DFT results

- NiAs-type NiS, -1.5% uniaxial strain along [1-100]: PET-OMat-S (machine-learned potential) ΔE vs. the undeformed cell 0.574 meV atom⁻¹, uniaxial normal stress (compression negative) -0.941 GPa
- rhombohedral ordered Ga0.25Al0.75P0.25As0.75 [R3m], +2% biaxial strain in the (0001) plane: PET-MAD-S 1.6 (machine-learned potential) ΔE vs. the undeformed cell 8.689 meV atom⁻¹, ⟨σ∥⟩ (tension positive) 3.014 GPa
- wurtzite GaAs [P63mc], +6.75% shear strain between [11-20] and [1-100]: r²SCAN ΔE vs. the undeformed cell 15.33 meV atom⁻¹, shear component of the stress tensor 3.284 GPa
- monoclinic CdMgO3Zn [Cm], +4.5% shear strain between [010] and [001]: PBE+D3 ΔE vs. the undeformed cell 4.140 meV atom⁻¹, shear component of the stress tensor 2.198 GPa
- Zn5S2Se2Te [I-4m2], +1% uniaxial strain along [001]: Stillinger-Weber (force field) ΔE vs. the undeformed cell 0.460 meV atom⁻¹, uniaxial normal stress (compression negative) 0.637 GPa
- hexagonal BN, -2% uniaxial strain along [1-100]: rev-vdW-DF2 ΔE vs. the undeformed cell 9.736 meV atom⁻¹, uniaxial normal stress (compression negative) -17.31 GPa
- orthorhombic O2Si [C222_1], +1% biaxial strain in the (001) plane: non-SCC DFTB (tight binding) ΔE vs. the undeformed cell 0.650 meV atom⁻¹, ⟨σ∥⟩ (tension positive) 0.754 GPa
- monoclinic ordered PbSe0.875Te0.125 [C2/m], +2% biaxial strain in the (100) plane: GFN1-xTB (tight binding) ΔE vs. the undeformed cell 5.173 meV atom⁻¹, ⟨σ∥⟩ (tension positive) 1.623 GPa
- orthorhombic ordered Hf0.75Zr0.25O2 [Pmm2], -0.8% biaxial strain in the (001) plane: PBE ΔE vs. the undeformed cell 2.775 meV atom⁻¹, ⟨σ∥⟩ (tension positive) -4.586 GPa
- GeSi2 [C2/m], +1.5% biaxial strain in the (001) plane: PBEsol ΔE vs. the undeformed cell 4.979 meV atom⁻¹, ⟨σ∥⟩ (tension positive) 2.508 GPa
- rhombohedral ordered GaP0.4As0.6 [R3m], +1.5% uniaxial strain along [11-20]: GFN1-xTB (tight binding) ΔE vs. the undeformed cell 1.395 meV atom⁻¹, uniaxial normal stress (compression negative) 1.263 GPa
- monoclinic F2FeO2Sb [C2/c], +2% biaxial strain in the (100) plane: SevenNet-0 (machine-learned potential) ΔE vs. the undeformed cell 3.702 meV atom⁻¹, ⟨σ∥⟩ (tension positive) 2.074 GPa
- ZnN2O6 [Pa-3], -3% biaxial strain in the (110) plane: SevenNet-0 (machine-learned potential) ΔE vs. the undeformed cell 4.328 meV atom⁻¹, ⟨σ∥⟩ (tension positive) -1.853 GPa
- trigonal ordered Sn0.25Si0.25Ge0.5 [P31m], +3% biaxial strain in the (0001) plane: GFN1-xTB (tight binding) ΔE vs. the undeformed cell 15.56 meV atom⁻¹, ⟨σ∥⟩ (tension positive) 3.189 GPa
- trigonal ordered In0.25Sc0.25Al0.5N [P3m1], +2% biaxial strain in the (10-10) plane, other dimensions held: HSE06 (remark: doubtful: it includes the strain energy of another functional's geometry) ΔE vs. the undeformed cell 25.91 meV atom⁻¹
- monoclinic InLuO8Ta2 [P2], -1.5% biaxial strain in the (001) plane: PET-OMat-S+D3(BJ) (machine-learned potential) ΔE vs. the undeformed cell 4.843 meV atom⁻¹, ⟨σ∥⟩ (tension positive) -4.278 GPa
- YSc2InN4 [P2/m], +1.5% shear strain between [100] and [010]: PBE (remark: doubtful: it includes the strain energy of another functional's geometry) ΔE vs. the undeformed cell 1.175 meV atom⁻¹
- hexagonal MoN2Ti [P-6m2], -0.5% biaxial strain in the (0001) plane: PET-MAD-S 1.6 (machine-learned potential) ΔE vs. the undeformed cell 0.319 meV atom⁻¹, ⟨σ∥⟩ (tension positive) -0.998 GPa
- 2H-Si0.5Ge0.5, +2.4% uniaxial strain along [11-20], other dimensions held: GFN1-xTB (tight binding) ΔE vs. the undeformed cell 5.231 meV atom⁻¹, uniaxial normal stress (compression negative) 2.949 GPa
- tetragonal ordered Hf0.5Zr0.5GeO4 [I-4], -1% uniaxial strain along [110]: PET-MAD-S 1.6 (machine-learned potential) ΔE vs. the undeformed cell 0.924 meV atom⁻¹, uniaxial normal stress (compression negative) -2.923 GPa
- Lu2ScInN4 [I-4m2], -1.5% biaxial strain in the (110) plane: RPBE ΔE vs. the undeformed cell 6.039 meV atom⁻¹, ⟨σ∥⟩ (tension positive) -5.695 GPa
- K2SeBr6 [Fm-3m], -2% uniaxial strain along [111]: r²SCAN ΔE vs. the undeformed cell 1.102 meV atom⁻¹, uniaxial normal stress (compression negative) -0.525 GPa
- monoclinic AlAs3Ga5P3 [Pm], +3.6% biaxial strain in the (010) plane, other dimensions held: GFN1-xTB (tight binding) ΔE vs. the undeformed cell 25.78 meV atom⁻¹, ⟨σ∥⟩ (tension positive) 4.612 GPa
- CdGeO3 [R-3c], +2% biaxial strain in the (0001) plane: MACE-MPA-0 (machine-learned potential) ΔE vs. the undeformed cell 10.49 meV atom⁻¹, ⟨σ∥⟩ (tension positive) 7.532 GPa